Calculated properties

Q: What does DFT-r2SCAN give for TiMo (No. 221)?
A: The volume is 15.7 Å³/atom.

Q: What does r2SCAN, from the Fermi surface give for Tc4Fe2GeSb (R-3m)?
A: The mean plasma frequency is 3.62 eV.

Task: estimate the DFT-HSE06 result for Ba₃ReN₄F (No. 140).
Answer: calculated least direct gap 2.95 eV

Q: What does DFT-r2SCAN give for Na₅SnTe (No. 194)?
A: The formation energy is -0.56 eV/atom.